Simulation summary

At the WC level, MoW2B6 in R-3m (remark: doubtful: it includes the strain energy of another functional's geometry) shows a mixing energy relative to MoB2 and WB2 in the P6/mmm structure of -7.359 meV/atom.